rev-vdW-DF2 predicts that the reaction Co(CH2CHCH2)(CO)3* → Co(CH2CHCH2)(CO)2* + CO* on Co/Si-terminated CoSi(100) precovered with 6.4 Cl per nm² (1.56 nm² cell) (remark: the barrier may be too high, as the path starts above the reactants' lowest state; the saddle has no imaginary mode on a rigid slab; the surface itself rearranges; the layer rearranges into a higher form than its reference, and a lower one may exist) has a Co-C separation at the saddle point for the dissociating bond of 3.34 angstrom, a q_ads(TS), net Bader charge of -0.68 e and a ΔE_ZPE‡ for the forward reaction of -0.02 eV.